Formula, Space group, System, Theory, Remark, Result
ordered Sc0.75In0.25N, "I4/mmm, #139", "C dopant on a N site (C_N) (next to 2 In and 4 Sc), 12.5% C", DFT-PBEsol, doubtful, total spin moment per cell 0.154 μ_B; highest spin moment of any atom 0.036 μ_B
MnAl3, "I4/mmm, #139", "Pb dopant on an Al site (Pb_Al) (site 1 of 2), 1 in 27", DFT (r2SCAN), -, total spin moment per cell 18.96 μ_B; highest spin moment of any atom 2.655 μ_B
WMoIr3Co3, "P-6m2, #187", "neutral Ir monovacancy (V_Ir), 24-atom cell", DFT-PBEsol, doubtful, total spin moment per cell 2.964 μ_B
thoreaulite (Ta2SnO6), -, "vanadium dopant on a Sn site, 1 in 4", r2SCAN+rVV10, -, total spin moment per cell 3 μ_B; highest spin moment of any atom 2.177 μ_B
ordered Hg0.25Zn0.75S, "R3m, #160", "neutral Zn monovacancy (V_Zn) (site 6 of 6), 48-atom cell", r2SCAN+D3(BJ)-ATM, "doubtful: the moment doesn't fit the electron count, so bands are partly filled on this k-mesh", total spin moment per cell 0.750 μ_B; highest spin moment of any atom 0.100 μ_B
K2MnGeF6, R-3, "Ag substituting for Ge, 1 in 4", r2SCAN+rVV10, -, total spin moment per cell 19 μ_B; highest spin moment of any atom 4.301 μ_B
KB2TaO6, "Pmn2_1, #31", "neutral K monovacancy (V_K), 40-atom cell", r2SCAN+D3(BJ)-ATM, -, total spin moment per cell 1 μ_B; highest spin moment of any atom 0.138 μ_B
ordered Cs0.5Li0.5I, "Immm, #71", "neutral Cs monovacancy (V_Cs), 32-atom cell", DFT-PBEsol, doubtful, total spin moment per cell 0.086 μ_B; highest spin moment of any atom 0.010 μ_B
SiO2, "P1, #1", "Mg dopant on a Si site (Mg_Si) (site 2 of 4), 1 in 8", DFT-PBEsol, -, total spin moment per cell 2 μ_B; highest spin moment of any atom 0.410 μ_B
Cs2IrPdO6, "P-3m1, #164", "neutral Cs interstitial (Cs_i), 30-atom cell", r2SCAN+D3(BJ), not the ground state, total spin moment per cell 8 μ_B; highest spin moment of any atom 1.216 μ_B
Cs2InCl5, P4/mmm, "Te substituting for Cl (6-fold site), 1 in 20", HLE17, -, total spin moment per cell 1.011 μ_B; highest spin moment of any atom 0.502 μ_B
K2NaBi, P63/mmc, "neutral Na vacancy, 32-atom cell", DFT-PBEsol, "doubtful: the moment doesn't fit the electron count, so bands are partly filled on this k-mesh", total spin moment per cell 0.876 μ_B; highest spin moment of any atom 0.166 μ_B